{"compound": "MgSO4", "space_group": "Cmcm", "system": "-2.25% uniaxial strain along [010], other dimensions held", "method": "DFT (LDA)", "theoretical band gap [eV]": 5.7}
{"compound": "Li₂AgF₃", "space_group": "C2/m", "method": "DFT-PBE", "energy of formation [eV per atom]": -2.2}